Calculated properties

HSE06 predicts that a (110)-oriented surface of cubic MgNbCo2 [No. 225] (t_film = 10.6 Å) (remark: doubtful: it includes the strain energy of another functional's geometry) has a surface formation energy of 1.77 J m-2.
SevenNet-l3i5 (machine-learned potential) gives the (001) surface of HfTi5In6 [Immm] (19.0 Å film) a surface formation energy of 1.09 J m-2.
HSE06 gives a (010)-oriented surface of orthorhombic Ta6W5Mo [No. 71] (t_film = 6.8 Å) (remark: doubtful: it includes the strain energy of another functional's geometry) a surface formation energy of 3.27 J m-2.
mBEEF predicts that a (110)-oriented surface of orthorhombic ordered HgSe0.5Te0.5 [No. 31] (t_film = 4.0 Å) (remark: doubtful: it includes the strain energy of another functional's geometry) has a surface formation energy of 0.13 J m-2.
vdW-DF-C09 predicts that a (101)-oriented surface of tetragonal NiGe4 [No. 125] (t_film = 3.8 Å) (remark: doubtful: it includes the strain energy of another functional's geometry) has a surface formation energy of 0.95 J m-2.
SCAN+rVV10 gives a (110)-oriented surface of cubic MgScZrIr [No. 216] (t_film = 18.8 Å) (remark: doubtful: it includes the strain energy of another functional's geometry) a surface formation energy of 1.12 J m-2.
r2SCAN predicts that a (100)-oriented surface of tetragonal Nb2PdSi2 [No. 127] (t_film = 9.6 Å) has a surface formation energy of 2.46 J m-2.
HSE06 gives a (110)-oriented surface of tetragonal Co3Ga2Al [No. 123] (t_film = 6.0 Å) (remark: doubtful: it includes the strain energy of another functional's geometry) a surface formation energy of 2.05 J m-2.
TM predicts that a (110)-oriented surface of cubic NbMnRuIr [No. 216] (t_film = 4.4 Å) (remark: doubtful: it includes the strain energy of another functional's geometry) has a surface formation energy of 2.67 J m-2.
r2SCAN predicts that a (11-20)-oriented surface of rhombohedral PtAgCu2 [No. 166] (t_film = 5.4 Å) has a surface formation energy of 1.62 J m-2.
HSE06 gives a (11-20)-oriented surface of rhombohedral SrPtO3 [No. 148] (t_film = 11.1 Å) (remark: doubtful: it includes the strain energy of another functional's geometry) a surface formation energy of 1.12 J m-2.
HSE06 gives a (11-20)-oriented surface of hexagonal Nb2WCN2 [No. 187] (t_film = 5.9 Å) (remark: doubtful: it includes the strain energy of another functional's geometry) a surface formation energy of 3.10 J m-2.
PET-MAD-S 1.6 (machine-learned potential) predicts that a (10-10)-oriented surface of hexagonal YPd2Si [No. 194] (t_film = 14.7 Å) has a surface formation energy of 1.86 J m-2.
HSE06 gives a (11-20)-oriented surface of rhombohedral MgCd2Sn2Se5 [No. 160] (t_film = 4.1 Å) (remark: doubtful: it includes the strain energy of another functional's geometry) a surface formation energy of 0.10 J m-2.
PBEsol predicts that a (100)-oriented surface of orthorhombic TiV5 [No. 65] (t_film = 6.4 Å) has a surface formation energy of 2.50 J m-2.
mBEEF gives a (010)-oriented surface of monoclinic WIrRh [No. 11] (t_film = 8.7 Å) (remark: doubtful: it includes the strain energy of another functional's geometry) a surface formation energy of 2.69 J m-2.
PET-OMAD-S (machine-learned potential) gives a (100)-oriented surface of orthorhombic TiRh5 [No. 65] (t_film = 7.6 Å) a surface formation energy of 2.54 J m-2.
r²SCAN+D3(BJ)-ATM gives a (001)-oriented surface of tetragonal Ti2NbCN2 [No. 139] (t_film = 12.8 Å) a surface formation energy of 1.68 J m-2.
r2SCAN gives the (100) surface of Ca2Ni2Zn [Immm] (4.1 Å film) a surface formation energy of 0.95 J m-2.
optB88-vdW gives a (100)-oriented surface of tetragonal Sr2MnO3F [No. 129] (t_film = 5.7 Å) (remark: not the ground state; doubtful: it includes the strain energy of another functional's geometry) a surface formation energy of 1.15 J m-2.
r2SCAN gives a (110)-oriented surface of cubic ScIrCoSn [No. 216] (t_film = 6.7 Å) a surface formation energy of 1.63 J m-2.
vdW-DF3-opt1 gives a (11-20)-oriented surface of lithium niobate-type magnesium titanate (t_film = 5.1 Å) (remark: doubtful: it includes the strain energy of another functional's geometry) a surface formation energy of 1.51 J m-2.
HSE06 predicts that a (10-10)-oriented surface of hexagonal CsVI3 [No. 194] (t_film = 6.9 Å) (remark: not the ground state) has a surface formation energy of 0.06 J m-2.
r2SCAN predicts that the (110) surface of FePd4 [I4/m] (8.6 Å film) (remark: doubtful: it includes the strain energy of another functional's geometry) has a surface formation energy of 1.83 J m-2.
PBEsol gives a (10-10)-oriented surface of rhombohedral AuCrTe2 [No. 166] (t_film = 6.8 Å) a surface formation energy of 0.47 J m-2.
LDA predicts that a (100)-oriented surface of tetragonal CeCu2Si2 [No. 139] (t_film = 8.1 Å) (remark: doubtful: it includes the strain energy of another functional's geometry) has a surface formation energy of 1.95 J m-2.
BEEF-vdW predicts that the (10-10) surface of PdAuIn2 [P-3m1] (14.5 Å film) (remark: doubtful: it includes the strain energy of another functional's geometry) has a surface formation energy of 0.66 J m-2.
PBEsol+D3 gives a (11-20)-oriented surface of rhombohedral CdAlAsSe [No. 160] (t_film = 8.2 Å) (remark: doubtful: it includes the strain energy of another functional's geometry) a surface formation energy of 0.74 J m-2.
PBEsol gives a (10-10)-oriented surface of hexagonal LaRhIn [No. 189] (t_film = 13.1 Å) a surface formation energy of 1.14 J m-2.
r2SCAN predicts that the (10-11) surface of Ta5Ni8 [R-3m] (8.1 Å film) has a surface formation energy of 2.71 J m-2.
r²SCAN+SOC predicts that a (100)-oriented surface of orthorhombic PdAg3 [No. 59] (t_film = 11.6 Å) has a surface formation energy of 1.05 J m-2.
HSE06 predicts that the (11-20) surface of Eu2PBr [R-3m] (4.2 Å film) (remark: doubtful: it includes the strain energy of another functional's geometry) has a surface formation energy of 0.62 J m-2.